Calculated properties

1. MoO6Te (R-3), Sb substitutional on Te: r²SCAN with HSE06 band edges unpaired electrons (charge +2) 1, unpaired electrons (charge +1) 0.00, unpaired electrons (charge -1) 0.00
2. wurtzite AlN (P63mc), Mo interstitial: r²SCAN with HSE06 band edges (remark: further charges may be stable) unpaired electrons (charge +4) 0.00, unpaired electrons (charge +3) 3, unpaired electrons (charge +2) 2, unpaired electrons (charge +1) 1, unpaired electrons (charge 0) 0.00
3. CaTa2O(P4O13)(P2O7) (C2/m), Ti on Ta's site, site 4g at 0 0.24 0: r²SCAN with HSE06 band edges (remark: further charges may be stable) unpaired electrons (charge 0) 1, unpaired electrons (charge -1) 0.00
4. CaO6Sc2Ti (R3), vacancy on the O sublattice, 9b site (0.08, 0.71, 0.28): r²SCAN with HSE06 band edges (remark: further charges may be stable) unpaired electrons (charge +2) 0.00, unpaired electrons (charge +1) 1, unpaired electrons (charge 0) 0.00
5. 2H-SeZn, In substitutional on Zn: r²SCAN with HSE06 band edges (remark: further charges may be stable) unpaired electrons (charge +1) 0.00, unpaired electrons (charge 0) 1
6. HfO4Zr (P-1), Zr self-interstitial: r²SCAN with HSE06 band edges (remark: further charges may be stable) unpaired electrons (charge +4) 0.00, unpaired electrons (charge +3) 1, unpaired electrons (charge +2) 0.00, unpaired electrons (charge +1) 1, unpaired electrons (charge 0) 0.00
7. sodalite-type Mg4N12P6S, antisite N on the S sublattice: r²SCAN with HSE06 band edges unpaired electrons (charge 0) 1, unpaired electrons (charge -1) 0.00
8. BaGeO6Te (P312), antisite Ge on the Te sublattice: r²SCAN with HSE06 band edges unpaired electrons (charge 0) 2, unpaired electrons (charge -1) 1, unpaired electrons (charge -2) 0.00
9. chalcopyrite AgAlSe2, antisite Al on the Se sublattice: r²SCAN with HSE06 band edges unpaired electrons (charge +3) 0.00, unpaired electrons (charge +1) 0.00, unpaired electrons (charge 0) 1, unpaired electrons (charge -1) 0.00
10. AgGaSe4Zn2 (I-42m), vacancy on the Ga sublattice: r²SCAN with HSE06 band edges (remark: further charges may be stable) unpaired electrons (charge +1) 0.00, unpaired electrons (charge 0) 1, unpaired electrons (charge -1) 2, unpaired electrons (charge -2) 1, unpaired electrons (charge -3) 0.00
11. Mo4O15Y2 (P21/c), Cl substitutional on O, Wyck. 4e, frac. coords [0.28, 0.65, 0.08]: r²SCAN with HSE06 band edges unpaired electrons (charge +1) 0.00, unpaired electrons (charge 0) 1
12. CuGaHg2S4 (I-4), Mn substitutional on Cu: r²SCAN with HSE06 band edges (remark: further charges may be stable) unpaired electrons (charge +1) 5